Relaxed structures from a DFT study of an ordered monolayer of the alcohol C10H5F17O (R-OH → RO* + H*, R = 1H,1H,2H,2H-perfluorodecyl, H* on a surface anion) on bare MgO(100)

They can include metastable forms, forms that only their symmetry keeps from distorting, and reference structures, such as a clean host or a free molecule. Many lattices were held, and may come from another functional. Learned potentials proposed many of the starting structures, and made any amorphous part.

A slab (20 C, 34 F, 10 H, 18 Mg and 20 O atoms), relaxed in rev-vdW-DF2 with the first 12 atoms held:
102
Lattice="5.9328 0 0 0 8.8991 0 0 0 36" pbc="T T F"
O 1.464 1.476 1
O 4.431 1.476 1
Mg 2.948 2.96 1.04
Mg 5.915 2.96 1.04
O 1.464 4.442 1
O 4.431 4.442 1
Mg 2.948 5.926 1.04
Mg 5.915 5.926 1.04
O 1.464 7.408 1
O 4.431 7.408 1
Mg 2.948 8.892 1.04
Mg 5.915 8.892 1.04
Mg 1.458 1.47 3.141
Mg 4.437 1.472 3.134
O 2.948 2.957 3.137
O 5.915 2.959 3.135
Mg 1.473 4.448 3.143
Mg 4.423 4.448 3.14
O 5.919 5.924 3.145
O 2.945 8.892 3.143
O 2.943 5.925 3.158
Mg 1.464 7.407 3.15
Mg 4.43 7.405 3.155
O 5.915 8.891 3.159
Mg 2.966 0.001 5.212
Mg 2.952 2.96 5.217
Mg 5.908 2.965 5.214
Mg 5.899 5.907 5.219
Mg 5.878 0.018 5.33
O 1.473 1.483 5.285
O 4.423 1.489 5.287
O 1.454 4.426 5.302
O 4.442 4.424 5.274
O 1.473 7.401 5.315
O 4.431 7.407 5.269
Mg 2.964 5.916 5.359
H 1.05 7.762 6.83
H 0.88 1.955 7.481
O 2.824 5.842 7.525
O 0.43 8.29 7.464
H 2.375 5.007 7.77
H 4.338 7.08 8.087
H 2.258 0.094 8.219
H 4.71 5.351 8.303
C 3.924 6.118 8.421
C 1.178 0.094 8.461
C 0.653 1.532 8.477
H 5.491 1.529 8.614
F 0.993 3.792 9.082
H 1.047 8.499 9.436
F 2.65 2.369 9.486
C 1.27 2.476 9.479
C 3.416 6.169 9.865
H 2.371 6.516 9.865
H 3.438 5.173 10.332
F 4.116 8.417 10.264
F 5.547 6.792 10.748
C 4.203 7.119 10.742
C 0.737 2.321 10.94
F 5.313 2.51 10.883
F 0.984 1.033 11.336
F 1.071 4.572 11.624
C 1.331 3.289 12.018
F 2.684 3.104 12.059
C 3.674 7.096 12.212
F 2.328 7.348 12.153
F 3.861 5.817 12.675
F 4.049 0.468 12.809
C 4.311 8.095 13.235
F 5.661 7.9 13.251
F 5.336 3.267 13.418
C 0.755 3.095 13.469
F 1.03 1.819 13.874
F 1.09 5.367 14.124
C 1.346 4.09 14.536
F 2.695 3.9 14.598
C 3.762 7.935 14.703
F 2.407 8.095 14.672
F 4.053 6.671 15.134
F 4.07 1.321 15.326
C 4.351 0.052 15.748
F 5.704 8.786 15.799
F 5.339 4.111 15.928
C 0.756 3.921 15.982
F 1.013 2.65 16.414
F 1.089 6.2 16.645
C 1.344 4.918 17.04
F 2.694 4.738 17.127
F 2.425 0.083 17.161
C 3.774 8.781 17.201
F 4.022 7.507 17.629
F 4.165 2.152 17.858
C 4.376 0.864 18.262
F 5.718 0.643 18.371
C 0.768 4.764 18.488
F 5.365 4.961 18.509
F 1.042 3.541 18.993
F 1.354 5.698 19.273
C 3.771 0.733 19.7
F 2.447 0.992 19.702
F 3.98 8.397 20.205
F 4.389 1.636 20.497

A slab (20 C, 34 F, 10 H, 18 Mg and 20 O atoms), relaxed in rev-vdW-DF2 with the first 12 atoms held:
102
Lattice="5.9328 0 0 0 8.8991 0 0 0 36" pbc="T T F"
O 1.464 1.476 1
O 4.431 1.476 1
Mg 2.948 2.96 1.04
Mg 5.915 2.96 1.04
O 1.464 4.442 1
O 4.431 4.442 1
Mg 2.948 5.926 1.04
Mg 5.915 5.926 1.04
O 1.464 7.408 1
O 4.431 7.408 1
Mg 2.948 8.892 1.04
Mg 5.915 8.892 1.04
Mg 1.457 1.473 3.141
Mg 4.438 1.474 3.138
O 2.948 2.955 3.14
O 5.915 2.96 3.139
Mg 1.474 4.444 3.139
Mg 4.421 4.446 3.14
O 5.916 5.925 3.144
O 2.948 8.892 3.145
O 2.947 5.926 3.157
Mg 1.467 7.407 3.15
Mg 4.431 7.406 3.151
O 5.916 8.891 3.16
Mg 2.955 0.015 5.21
Mg 2.948 2.959 5.237
Mg 5.909 2.966 5.226
Mg 5.915 5.896 5.209
Mg 5.894 0.023 5.34
O 1.471 1.482 5.288
O 4.423 1.489 5.287
O 1.456 4.427 5.286
O 4.437 4.432 5.277
O 1.484 7.392 5.299
O 4.445 7.42 5.285
Mg 2.935 5.889 5.355
H 1.03 7.718 6.878
H 4.041 7.044 6.952
O 0.347 8.216 7.448
H 0.702 1.869 7.529
O 3.382 6.494 7.484
H 3.988 4.609 8.105
H 2.084 0.021 8.385
C 4.073 5.66 8.434
C 0.991 0.016 8.531
C 0.442 1.442 8.514
H 5.145 5.92 8.454
H 5.277 1.431 8.611
F 0.724 3.703 9.112
C 1.017 2.406 9.526
H 0.774 8.397 9.476
F 2.398 2.315 9.569
H 2.363 5.883 9.743
C 3.457 5.78 9.826
F 3.801 8.155 10.055
H 3.659 4.854 10.389
C 4.009 6.925 10.656
F 5.378 6.788 10.797
F 5.024 2.417 10.876
C 0.449 2.244 10.971
F 0.699 0.961 11.381
F 0.81 4.503 11.621
F 2.027 7.194 11.909
C 1.008 3.222 12.058
C 3.367 6.964 12.082
F 2.349 2.995 12.177
F 3.702 0.365 12.609
F 3.531 5.713 12.625
C 3.918 8.01 13.112
F 4.937 3.289 13.346
F 5.26 7.814 13.255
C 0.346 3.083 13.477
F 0.562 1.813 13.929
F 0.682 5.366 14.095
F 1.905 8.115 14.392
C 0.899 4.096 14.547
C 3.247 7.918 14.536
F 2.239 3.888 14.681
F 3.463 6.664 15.034
F 3.526 1.314 15.135
C 3.783 0.053 15.593
F 5.13 8.789 15.722
F 4.82 4.141 15.839
C 0.235 3.968 15.966
F 0.48 2.714 16.452
F 0.453 6.269 16.586
F 1.781 0.041 16.906
C 0.754 5.008 17.017
C 3.134 8.803 17.021
F 2.106 4.89 17.145
F 3.417 7.557 17.505
F 3.342 2.208 17.648
C 3.633 0.945 18.079
F 4.984 0.825 18.23
F 4.73 4.962 18.427
C 0.143 4.859 18.452
F 0.484 3.675 19.006
F 0.639 5.856 19.223
C 2.998 0.791 19.503
F 1.656 0.924 19.46
F 3.304 8.493 20.048
F 3.504 1.766 20.294

A slab (20 C, 34 F, 10 H, 18 Mg and 20 O atoms), relaxed in rev-vdW-DF2 with the first 12 atoms held:
102
Lattice="5.9328 0 0 0 8.8991 0 0 0 36" pbc="T T F"
O 1.464 1.476 1
O 4.431 1.476 1
Mg 2.948 2.96 1.04
Mg 5.915 2.96 1.04
O 1.464 4.442 1
O 4.431 4.442 1
Mg 2.948 5.926 1.04
Mg 5.915 5.926 1.04
O 1.464 7.408 1
O 4.431 7.408 1
Mg 2.948 8.892 1.04
Mg 5.915 8.892 1.04
Mg 1.471 7.398 3.044
O 2.953 2.943 3.132
O 5.914 2.952 3.115
Mg 1.461 4.431 3.134
Mg 1.447 1.496 3.173
Mg 4.453 1.508 3.164
Mg 4.435 4.419 3.157
O 2.938 5.957 3.16
O 5.921 5.963 3.156
Mg 4.419 7.4 3.174
O 2.93 8.87 3.184
O 5.931 8.862 3.2
O 1.471 4.486 5.125
Mg 2.934 2.973 5.239
Mg 5.857 5.839 5.229
Mg 3.001 0.056 5.257
Mg 5.853 0.068 5.318
O 1.483 1.438 5.294
O 4.427 1.504 5.312
O 4.428 4.417 5.255
O 4.417 7.402 5.316
Mg 2.99 5.816 5.4
Mg 0.037 3.018 5.533
O 1.424 7.442 5.638
H 1.51 7.225 6.6
O 0.65 3.551 7.432
H 1.683 4.664 7.5
O 2.362 5.49 7.467
H 1.686 1.403 7.774
F 5.409 0.054 7.911
H 4.208 5.037 8.335
H 5.106 2.46 8.387
C 0.224 2.798 8.531
C 3.245 5.509 8.605
C 1.136 1.541 8.722
C 0.402 0.255 8.948
H 3.433 6.56 8.869
F 1.26 8.059 8.855
H 1.866 1.667 9.538
H 0.225 3.38 9.469
H 2.526 3.695 9.534
C 2.595 4.765 9.774
H 1.574 5.147 9.935
F 4.443 8.235 10.101
C 5.537 0.127 10.294
F 5.093 1.372 10.66
F 4.679 4.555 10.921
C 3.346 4.896 11.08
F 0.561 7.092 11.268
F 1.688 0.1 11.456
F 3.323 6.198 11.529
C 0.441 8.435 11.478
F 2.934 2.674 11.809
C 2.752 3.977 12.202
F 1.404 4.213 12.269
F 4.394 8.503 12.824
C 5.741 8.698 12.9
F 0.049 1.101 13.236
F 4.712 4.017 13.559
C 3.356 4.172 13.631
F 0.109 6.475 13.699
F 3.069 5.448 14.021
C 0.401 7.769 14.017
F 1.756 7.943 14.012
F 3.129 1.907 14.365
C 2.828 3.186 14.736
F 1.472 3.311 14.831
F 4.436 7.86 15.454
C 5.791 8.024 15.468
F 0.144 0.406 15.843
F 4.772 3.087 16.122
C 3.454 3.446 16.157
F 0.203 5.762 16.197
F 3.357 4.773 16.454
C 0.468 7.054 16.544
F 1.82 7.235 16.588
F 2.625 1.349 16.97
C 2.772 2.658 17.326
F 1.535 3.193 17.554
C 5.869 7.25 18.003
F 4.525 7.13 18.062
F 0.294 8.458 18.484
F 4.585 1.771 18.599
C 3.6 2.71 18.663
F 4.176 3.938 18.819
F 0.491 6.293 18.784
F 2.026 1.3 19.797
C 2.753 2.43 19.946
F 1.923 3.459 20.214
F 3.591 2.271 20.996

A slab (20 C, 34 F, 10 H, 21 Mg and 23 O atoms), relaxed in rev-vdW-DF2 with the first 14 atoms held:
108
Lattice="-8.8991 2.9664 0 -2.9664 -5.9328 0 0 0 36" pbc="T T F"
O -4.468 -4.457 1
Mg -8.917 -2.973 1.04
Mg -5.951 -2.973 1.04
Mg -2.985 -2.973 1.04
O -10.401 -1.491 1
O -7.435 -1.491 1
O -4.468 -1.491 1
O -1.502 -1.491 1
Mg -8.917 -0.007 1.04
Mg -5.951 -0.007 1.04
Mg -2.985 -0.007 1.04
Mg -0.018 -0.007 1.04
O -7.435 1.476 1
O -4.468 1.476 1
O -8.918 -2.977 3.13
Mg -10.394 -1.494 3.123
Mg -4.487 -1.493 3.116
Mg -1.498 -1.486 3.137
O -8.921 -0.003 3.129
O -0.019 0.002 3.131
Mg -7.427 1.47 3.141
Mg -4.471 -4.442 3.155
O -5.936 -2.969 3.177
O -2.991 -2.957 3.16
Mg -7.418 -1.491 3.163
O -5.937 -0.02 3.172
O -2.996 -0.021 3.165
Mg -4.473 1.472 3.162
Mg -8.923 -2.956 5.223
O -7.455 -1.484 5.242
Mg -8.914 -0.007 5.221
Mg -0.011 -0.011 5.23
O -4.435 -4.449 5.273
Mg -2.906 -3.026 5.254
O -10.383 -1.494 5.271
O -1.493 -1.487 5.27
Mg -2.92 0.042 5.252
O -7.46 1.512 5.266
O -4.485 1.452 5.267
Mg -6.058 -3.042 5.412
O -4.372 -1.454 5.43
Mg -6.016 0.069 5.413
H -4.595 -1.773 6.375
O -5.608 -2.583 7.365
O -6.07 -0.142 7.53
H -5.975 -1.183 7.642
H -8.007 0.625 7.623
H -4.684 -4.353 7.938
F -2.716 -2.425 7.938
C -7.168 0.351 8.29
H -9.129 -3.662 8.404
C -5.271 -3.514 8.368
H -6.183 -3.957 8.801
H -7.532 -0.422 8.987
C -6.774 1.62 9.052
C -2.994 -2.83 9.254
H -7.675 2.18 9.343
F -2.443 -4.094 9.363
C -4.476 -2.867 9.519
H -4.845 -1.844 9.692
F -2.425 -0.578 9.739
F -9.706 0.877 9.843
F -4.785 0.706 10.005
C -2.131 -1.856 10.126
C -5.985 1.319 10.306
H -4.618 -3.435 10.455
F -7.714 -2.589 10.474
F -6.675 0.437 11.121
C -8.634 -3.349 11.162
F -9.779 -2.613 11.293
C -2.325 -1.972 11.675
F -2.224 -3.291 12.015
F -3.582 -1.532 11.99
F -1.292 0.14 12.063
F -8.956 1.283 12.365
C -1.299 -1.146 12.53
F -4.218 1.268 12.527
C -8.085 -3.641 12.594
F -6.131 -2.285 12.742
F -8.096 -1.288 13.031
C -7.381 -2.421 13.281
F -6.168 1.91 13.381
C -1.612 -1.113 14.072
F -2.797 -5.451 14.294
F -2.692 -0.309 14.278
F -1.919 -2.374 14.496
C -7.253 -2.597 14.837
C -0.397 -0.59 14.929
F -6.144 -0.483 14.926
F -8.378 1.371 15.012
F -6.992 -3.907 15.116
F -4.916 -2.31 15.207
F -8.446 -2.25 15.406
C -6.122 -1.729 15.482
F -4.596 -5.03 16.343
C -0.766 -0.153 16.383
F -10.861 -1.544 16.763
C -6.273 -1.582 17.035
F -1.372 -1.207 17.005
F -4.41 -0.081 17.16
C -11.425 -2.662 17.27
F -7.222 -0.64 17.296
F -7.518 2.308 17.374
F -6.672 -2.775 17.572
F -4.067 -2.168 17.78
C -4.961 -1.156 17.768
F -2.997 -5.352 18.508
F -5.258 -0.83 19.046

A slab (20 C, 34 F, 10 H, 21 Mg and 23 O atoms), relaxed in rev-vdW-DF2 with the first 14 atoms held:
108
Lattice="-8.8991 2.9664 0 -2.9664 -5.9328 0 0 0 36" pbc="T T F"
O -4.468 -4.457 1
Mg -8.917 -2.973 1.04
Mg -5.951 -2.973 1.04
Mg -2.985 -2.973 1.04
O -10.401 -1.491 1
O -7.435 -1.491 1
O -4.468 -1.491 1
O -1.502 -1.491 1
Mg -8.917 -0.007 1.04
Mg -5.951 -0.007 1.04
Mg -2.985 -0.007 1.04
Mg -0.018 -0.007 1.04
O -7.435 1.476 1
O -4.468 1.476 1
O -2.982 -2.971 3.128
Mg -10.401 -1.485 3.131
Mg -1.489 -1.494 3.129
O -8.917 -0.011 3.141
O -2.989 0.013 3.149
O -0.019 -0.003 3.135
Mg -4.468 1.475 3.095
Mg -4.475 -4.442 3.152
O -8.906 -2.992 3.155
O -5.97 -2.992 3.176
Mg -7.427 -1.496 3.164
Mg -4.482 -1.49 3.157
O -5.939 0.008 3.174
Mg -7.434 1.466 3.154
Mg -2.972 -2.972 5.214
Mg -8.973 -2.909 5.235
O -4.414 -1.462 5.215
Mg -2.917 -0.063 5.219
Mg -0.013 -0.003 5.238
O -4.466 -4.469 5.291
O -10.422 -1.477 5.269
O -7.477 -1.515 5.25
O -1.481 -1.495 5.271
Mg -8.925 0.003 5.295
O -7.429 1.503 5.261
Mg -5.881 -2.91 5.442
Mg -6.053 -0.08 5.362
O -7.388 -4.418 5.485
H -4.677 1.154 6.403
O -5.618 0.101 7.362
O -5.733 -2.481 7.545
H -5.7 -1.44 7.538
H -3.759 -3.187 7.571
F -8.806 -0.252 7.782
H -6.911 1.684 7.778
C -4.59 -2.946 8.263
C -6.244 0.96 8.296
H -5.528 -4.899 8.408
H -5.483 1.551 8.829
H -4.226 -2.16 8.947
C -4.918 -4.223 9.033
C -8.545 0.193 9.09
F -9.079 1.466 9.157
H -3.99 -4.753 9.297
C -7.067 0.212 9.373
H -6.707 -0.824 9.475
F -9.189 -2.032 9.61
F -1.858 -3.436 9.688
C -9.441 -0.741 9.978
F -6.87 -3.303 10.055
C -5.67 -3.936 10.313
H -6.94 0.702 10.353
F -3.968 -0.009 10.481
F -4.947 -3.075 11.121
F -1.882 -0.032 11.243
C -3.018 0.724 11.155
C -9.24 -0.611 11.528
F -7.984 -1.054 11.842
F -9.333 0.712 11.854
F -10.24 -2.726 11.963
F -2.609 -3.883 12.213
C -10.259 -1.429 12.399
F -7.363 -3.872 12.571
C -3.527 1.01 12.604
F -5.518 -0.29 12.772
F -3.577 -1.346 13.009
C -4.255 -0.196 13.287
F -5.416 -4.584 13.372
C -9.958 -1.422 13.945
F -8.853 -2.183 14.18
F -8.74 2.876 14.171
F -9.701 -0.143 14.348
C -11.164 -1.971 14.803
C -4.348 -0.033 14.846
F -3.205 -3.952 14.884
F -5.517 -2.115 14.94
F -4.563 1.282 15.142
F -6.688 -0.255 15.258
F -3.157 -0.422 15.39
C -5.494 -0.872 15.505
F -9.908 -3.439 16.222
C -10.786 -2.396 16.259
F -0.681 -1.015 16.638
F -10.193 -1.33 16.877
C -5.319 -1.032 17.054
C -3.085 -5.833 17.152
F -7.196 -2.514 17.207
F -4.029 -4.876 17.273
F -4.377 -1.987 17.293
F -4.896 0.152 17.591
C -6.623 -1.447 17.809
F -7.508 -0.429 17.844
F -8.536 2.778 18.383
F -6.303 -1.782 19.079

A slab (20 C, 34 F, 10 H, 21 Mg and 23 O atoms), relaxed in rev-vdW-DF2 with the first 14 atoms held:
108
Lattice="-8.8991 2.9664 0 -2.9664 -5.9328 0 0 0 36" pbc="T T F"
O -4.468 -4.457 1
Mg -8.917 -2.973 1.04
Mg -5.951 -2.973 1.04
Mg -2.985 -2.973 1.04
O -10.401 -1.491 1
O -7.435 -1.491 1
O -4.468 -1.491 1
O -1.502 -1.491 1
Mg -8.917 -0.007 1.04
Mg -5.951 -0.007 1.04
Mg -2.985 -0.007 1.04
Mg -0.018 -0.007 1.04
O -7.435 1.476 1
O -4.468 1.476 1
O -5.947 -2.98 3.134
Mg -10.401 -1.487 3.098
Mg -4.479 -1.486 3.13
O -5.95 -0.003 3.137
O -2.986 -0.01 3.133
Mg -4.466 1.47 3.131
O -2.968 -5.92 3.177
Mg -4.461 -4.471 3.154
O -8.929 -2.955 3.15
O -2.979 -2.992 3.153
Mg -7.434 -1.48 3.151
Mg -1.489 -1.49 3.163
O -8.932 -0.02 3.173
Mg -7.443 1.482 3.161
Mg -8.862 -3.037 5.227
Mg -5.956 -2.976 5.237
Mg -3.053 -2.916 5.228
O -7.438 -1.518 5.245
O -1.552 -1.515 5.234
Mg -2.995 -0.005 5.227
O -7.392 1.503 5.24
O -4.471 -4.446 5.301
O -4.488 -1.482 5.271
Mg -5.945 -0.017 5.284
O -4.448 1.464 5.269
Mg -0.083 -0.068 5.44
Mg -8.813 0.066 5.364
O -10.447 -1.525 5.474
H -10.195 -1.165 6.393
O -9.204 -0.16 7.366
H -8.024 -1.865 7.632
H -9.013 1.469 7.583
O -8.996 2.497 7.566
F -6.233 0.249 7.691
H -4.474 -4.965 7.994
C -8.651 -1.145 8.208
H -2.044 -0.716 8.26
C -1.195 -0.018 8.375
H -9.454 -1.733 8.69
F -5.652 -1.519 8.896
C -6.348 -0.331 8.964
C -7.79 -0.564 9.342
F -2.624 -3.794 9.486
F -4.225 0.628 9.508
F -6.032 1.912 9.645
H -8.241 0.382 9.678
C -0.808 0.047 9.863
C -5.546 0.652 9.877
H -8.843 2.352 10.028
H -7.78 -1.25 10.206
C -3.419 -4.501 10.372
F -4.562 -3.747 10.547
H -1.628 -0.317 10.498
C -5.647 0.374 11.415
F -10.347 -2.253 11.457
F -5.487 -0.962 11.637
C -2.636 -4.581 11.723
F -7.481 -3.492 11.79
F -10.2 0.357 11.783
F -6.905 0.728 11.823
F -3.374 0.552 12.084
C -4.583 1.161 12.265
C -2.294 -3.255 12.475
F -3.388 -2.447 12.517
F -3.364 -5.366 12.582
C -4.868 1.203 13.809
C -1.816 -3.493 13.958
F -9.908 -1.625 13.999
F -8.673 0.687 14.035
F -6.078 1.787 14.031
F -6.731 -2.643 14.157
F -1.669 -1.134 14.246
F -4.904 -0.09 14.249
F -5.544 -4.495 14.463
C -6.769 -3.923 14.636
C -9.928 0.674 14.573
F -2.918 -3.716 14.732
F -8.51 2.613 16.041
C -9.809 0.607 16.142
C -7.056 -3.844 16.175
F -8.17 -3.086 16.379
F -5.534 -2.006 16.521
F -9.67 -0.692 16.536
F -7.451 0.699 16.466
F -2.06 -1.86 16.683
F -4.306 0.835 16.672
C -8.589 1.417 16.696
F -4.815 -4.02 17.037
C -5.895 -3.211 17.016
C -8.642 1.725 18.226
F -6.334 -3.045 18.285
F -0.727 -0.365 18.514
F -7.462 2.267 18.599
F -8.843 0.586 18.929

A slab (10 C, 17 F, 5 H, 12 Mg and 13 O atoms), relaxed in rev-vdW-DF2 with the first 8 atoms held:
57
Lattice="2.9664 5.9328 0 -5.9328 0 0 0 0 36" pbc="T T F"
O -4.468 1.476 1
O -1.502 1.476 1
Mg -2.985 2.96 1.04
Mg -0.018 2.96 1.04
O -1.502 4.442 1
O 1.464 4.442 1
Mg -0.018 5.926 1.04
Mg 2.948 5.926 1.04
Mg -4.473 1.474 3.141
Mg -1.496 1.474 3.145
O -2.979 2.966 3.136
O -0.024 2.966 3.145
Mg -1.505 4.444 3.143
O -0.022 5.917 3.143
Mg 1.468 4.446 3.151
O 2.95 5.92 3.157
Mg -2.979 0.005 5.234
O -4.452 1.485 5.231
Mg -2.997 2.942 5.219
Mg -0.037 0.038 5.324
O -1.514 1.484 5.275
Mg -0.003 2.946 5.258
O 1.463 4.441 5.293
O -1.486 4.41 5.356
H -2.002 4.847 6.974
O -2.42 5.66 7.408
F 0 2.304 7.946
H 1.582 5.431 8.157
C 2.633 5.42 8.503
F -1.945 1.97 8.974
H -3.108 4.436 8.955
C -0.569 1.937 9.153
F -0.501 4.292 9.4
C -0.105 0.56 9.577
H -4.963 0.617 9.815
C -0.201 3.141 10.085
F 1.156 3.105 10.304
H -0.65 0.287 10.494
F -2.225 3.495 11.285
C -0.897 3.251 11.478
F 0.095 5.458 11.62
F -0.776 2.062 12.147
C -0.257 4.377 12.39
F 0.873 3.851 12.94
F -2.337 5.399 12.995
C -1.178 4.921 13.534
F -3.594 1.308 13.601
C -3.5 0.171 14.355
F -1.471 3.883 14.373
F 0.784 5.849 14.59
F -5.551 0.364 15.583
C -4.195 0.425 15.736
F -4.431 2.821 15.699
C -3.859 1.808 16.387
F -2.521 2.003 16.426
F -0.836 5.384 16.606
F -4.34 1.821 17.648

A slab (10 C, 17 F, 5 H, 12 Mg and 13 O atoms), relaxed in rev-vdW-DF2 with the first 8 atoms held:
57
Lattice="2.9664 5.9328 0 -5.9328 0 0 0 0 36" pbc="T T F"
O -4.468 1.476 1
O -1.502 1.476 1
Mg -2.985 2.96 1.04
Mg -0.018 2.96 1.04
O -1.502 4.442 1
O 1.464 4.442 1
Mg -0.018 5.926 1.04
Mg 2.948 5.926 1.04
Mg -4.473 1.472 3.148
Mg -1.495 1.474 3.143
O -2.98 2.956 3.143
O -0.023 2.956 3.139
Mg -1.508 4.446 3.146
Mg 1.473 4.445 3.141
O -0.017 5.929 3.14
O 2.948 5.928 3.159
Mg -2.997 2.965 5.245
Mg -0.007 2.965 5.225
Mg -0.009 5.926 5.212
O -4.457 1.478 5.292
O -1.514 1.496 5.331
O -1.488 4.436 5.295
O 1.452 4.434 5.251
Mg 2.952 5.904 5.346
H -0.911 1.026 7.285
H -1.137 5 7.42
O -0.385 0.217 7.502
H -4.735 1.389 8.222
C -5.304 0.481 8.492
F -1.058 2.908 8.509
C -1.368 5.239 8.478
F -3.156 3.628 8.694
C -1.853 3.923 9.046
H -0.427 5.504 8.988
H 0.164 0.636 9.478
F -2.221 1.432 10.366
C -1.738 3.782 10.59
F -0.402 3.8 10.903
C -2.388 2.496 11.214
F -2.332 4.869 11.174
F -3.727 2.715 11.363
F -0.573 1.488 12.385
F -3.236 0.222 12.627
C -1.771 2.109 12.605
F -1.56 3.25 13.323
C -2.683 1.157 13.454
F -3.682 1.903 14.009
F 1.723 5.282 14.049
C -1.912 0.407 14.597
F -1.003 1.258 15.157
F -1.028 5.301 15.184
C 0.113 5.813 15.736
F 0.849 3.534 15.949
F -3.184 0.923 16.548
C 0.747 4.695 16.627
F 1.977 5.07 17.052
F -0.045 4.494 17.704

A slab (10 C, 17 F, 5 H, 12 Mg and 13 O atoms), relaxed in rev-vdW-DF2 with the first 8 atoms held:
57
Lattice="5.9328 0 0 0 5.9328 0 0 0 36" pbc="T T F"
O 1.464 1.476 1
O 4.431 1.476 1
Mg 2.948 2.96 1.04
Mg 5.915 2.96 1.04
O 1.464 4.442 1
O 4.431 4.442 1
Mg 2.948 5.926 1.04
Mg 5.915 5.926 1.04
Mg 1.471 1.472 3.148
Mg 4.425 1.473 3.144
O 2.948 2.958 3.143
O 5.915 2.957 3.139
Mg 1.47 4.447 3.146
Mg 4.428 4.445 3.145
O 5.914 5.928 3.141
O 2.948 5.926 3.157
Mg 2.951 2.961 5.224
Mg 5.914 2.961 5.237
Mg 5.907 5.93 5.213
O 1.455 1.484 5.294
O 4.437 1.484 5.312
O 1.458 4.436 5.296
O 4.446 4.432 5.27
Mg 2.958 5.919 5.348
H 1.095 5.181 7.441
O 2.981 5.906 7.579
H 3.381 0.806 7.894
C 1.715 5.655 8.218
H 1.246 0.66 8.548
F 0.07 3.268 8.74
H 2.565 3.856 9.059
C 1.895 4.67 9.38
C 0.562 4.062 9.766
F 5.555 5.055 9.982
H 2.345 5.155 10.26
F 4.671 1.807 10.592
F 1.497 2.138 10.784
C 0.636 3.179 11.051
C 5.216 2.585 11.577
F 4.364 3.621 11.836
F 1.183 3.943 12.044
F 3.424 0.365 12.464
F 0.244 0.667 12.629
C 5.346 1.719 12.887
C 3.983 1.151 13.432
F 3.148 2.2 13.688
F 5.902 2.496 13.861
F 2.163 4.897 14.373
F 4.916 5.151 14.483
C 4.116 0.294 14.746
C 2.755 5.691 15.311
F 1.931 0.812 15.586
F 4.702 1.055 15.715
F 3.651 3.758 16.436
C 2.87 4.845 16.622
F 1.627 4.429 16.961
F 3.372 5.58 17.636
